First-principles data

a (10-11)-oriented Li<sub>6</sub>UO<sub>6</sub> surface in R-3m, No. 166 (5.2 Å film) was studied in HSEsol, where its theoretical band gap equals 4.15 eV.
Within PBEsol, ScMnFe<sub>2</sub>C in P4/mmm, No. 123 is found to have a mean separation ⟨d⟩ between iron and its 2 closest neighbors of 1.912 Å.
Within r²SCAN, the (110) surface of Co2Si in Pnma (4.4 Å film) is found to have a mean nearest-neighbour distance of 2.254 Å, a film thickness t from the outermost nuclear positions of 3.786 Å and a shortest interatomic contact of 2.190 Å.
Within MACE-MPA-0 (machine-learned potential), a neutral O monovacancy in Ti<sub>9</sub>In<sub>3</sub>O<sub>2</sub> in P-3m1, No. 164 (28-atom cell, from the pure elements) is found to have an energy of formation of 5.62 eV.
Within PBEsol, a (100)-oriented Sc<sub>5</sub>Fe surface in C2/m, No. 12 (10.2 Å film) is found to have a work function φ of 3.14 eV.
Ba<sub>2</sub>CdP<sub>2</sub> in Cmc2<sub>1</sub>, No. 36 was studied in PBEsol, where its lowest optical phonon frequency at Γ (imaginary shown as negative) equals 60.45 cm^-1.
Within PET-OMat-S (machine-learned potential), Ta<sub>2</sub>NbAg<sub>6</sub> in R-3m, No. 166 is found to have a transverse acoustic velocity v<sub>T</sub> in polycrystalline form of 2.098 km/s and a θ<sub>D</sub> from elastic constants of 270.0 K.
Within PBEsol, WMoIrAg in Pmm2 is found to have an atomic volume of 15.2 A^3/atom.
Within PBEsol, a neutral N interstitial defect in TiPt<sub>6</sub>Ga in P4/mmm, No. 123 (32-atom cell, from the pure elements) is found to have an energy of formation of 2.48 eV.
The (001) surface of NbRhAs2 in Pnma (12.7 Å film) was studied in HSE06, where its theoretical band gap equals 0.00 eV.
a (100)-oriented TaNb<sub>2</sub>Mo<sub>5</sub> surface in I4/mmm, No. 139 (11.2 Å film) was studied in PBEsol, where its work function φ equals 4.58 eV.
Within r²SCAN, a (110)-oriented Ru<sub>4</sub>AuAl<sub>5</sub> surface in P4/mmm, No. 123 (4.3 Å film) is found to have a mean nearest-neighbour distance of 2.526 Å, a film thickness t from the outermost nuclear positions of 2.652 Å and a shortest interatomic contact of 2.505 Å.
Within optPBE-vdW, a Ru dopant on a Rh site in Rh<sub>2</sub>Cu<sub>2</sub>Zn<sub>3</sub> in R-3m, No. 166 (12.5% Ru) is found to have an electronic density of states near the Fermi level (within about 0.4 eV) of 0.536 states/eV per atom.
Within TM, an In dopant on a Nb site (7-fold site) in Nb<sub>3</sub>B<sub>4</sub> in C2/m, No. 12 (1 in 15) (remark: doubtful: it includes the strain energy of another functional's geometry) is found to have a ΔE<sub>sub</sub> of 3.81 eV.
ScPt<sub>2</sub>Si in Cmcm, No. 63 was studied in SevenNet-0 (machine-learned potential), where its formation energy from the elements equals -1.16 eV/atom.
A (001) film of Fe<sub>5</sub>Co<sub>6</sub>Al (about 12 Å thick ({110} on the underlying cubic axes), with Ir for the outermost Co) was studied in HSE06, where its electronic density of states near the Fermi level (within about 0.2 eV) equals 0.248 states/eV per atom, its near-E<sub>F</sub> spin polarization equals -5.51 % and its highest spin moment of any atom equals 3.485 μB.
a (110)-oriented Hf<sub>5</sub>MnRh<sub>4</sub> surface in P4/mmm, No. 123 (9.0 Å film) was studied in r²SCAN, where its net magnetization equals 0.27 μB/atom.
Within PBEsol, a (010)-oriented Li<sub>3</sub>OsO<sub>4</sub> surface in C2/m, No. 12 (7.2 Å film) (remark: not the ground state) is found to have a work function φ of 4.58 eV.
Ta6PdPt in Pm-3 was studied in N12-SX (remark: doubtful: the average over energy may be far from the value at the Fermi level itself, and can even change the other way), where its electronic density of states near the Fermi level (within about 0.4 eV) equals 0.730 states/eV per atom.
Within HSE06, Ga substituting for Ge in Cu2ZnGeTe4 in I-4 (1 in 5) (remark: doubtful: it includes the strain energy of another functional's geometry) is found to have a ΔE<sub>sub</sub> of -0.65 eV.
a (010)-oriented Ba<sub>2</sub>Zn<sub>2</sub>PAsO surface in Cm, No. 8 (8.1 Å film) was studied in GAM (remark: doubtful: it includes the strain energy of another functional's geometry), where its surface energy equals 0.62 J/m^2.
Mg<sub>2</sub>In<sub>3</sub> in R-3m, No. 166 was studied in r²SCAN, where its formation energy from the elements equals -0.09 eV/atom.
Within DD-r²SCANH, Fe substituting for Si in Mg2SiO4 in P-3m1 (1 in 6) (remark: doubtful) is found to have a theoretical max. energy gap near E<sub>F</sub> of 3.812 eV. When undoped Mg2SiO4 (forsterite, Pnma) is measured, the optical gap is 7.5 eV (single crystal, onset of absorption, possibly excitonic, band gap may be higher, optical transmission).
Within r²SCAN, In substituting for Mg in MgLa2GeO6 in R-3 (1 in 4) is found to have a ΔE<sub>sub</sub> of 6.08 eV.
Within HSE06, a (001)-oriented Nb<sub>6</sub>Mo<sub>5</sub>Cu surface in Immm, No. 71 (6.7 Å film) is found to have a theoretical band gap of 0.00 eV.
Within MS2, a (11-20)-oriented GaAl<sub>2</sub>As<sub>3</sub> surface in P3m1, No. 156 (8.0 Å film) is found to have an electron affinity (EA) of 4.12 eV.
a (110)-oriented Ir<sub>2</sub>CoPt surface in P4mm, No. 99 (7.6 Å film) was studied in vdW-DF-C09, where its electronic density of states near the Fermi level (within about 0.2 eV) equals 1.538 states/eV per atom, its near-E<sub>F</sub> spin polarization equals -12.59 % and its highest spin moment of any atom equals 1.605 μB.
LiMnPt2Sn2 in P-4m2 was studied in r²SCAN+rVV10, where its net magnetization equals 0.67 μB/atom.
Pb<sub>4</sub>S<sub>3</sub> in C2/m, No. 12 was studied in PBEsol, where its atomic volume equals 26.3 A^3/atom.
Within PBEsol, a neutral Al monovacancy (site 4 of 5) in Pt<sub>2</sub>Cu<sub>4</sub>Al<sub>9</sub> in R3, No. 146 (30-atom cell, from the pure elements) is found to have an energy of formation of 1.24 eV.
The (001) surface of Ta2Ru in I4/mmm (4.8 Å film) was studied in r²SCAN, where its electronic density of states near the Fermi level (within about 0.2 eV) equals 1.112 states/eV per atom.
Within BEEF-vdW, NbVNi in Amm2 is found to have an electronic density of states near the Fermi level (within about 0.4 eV) of 1.167 states/eV per atom.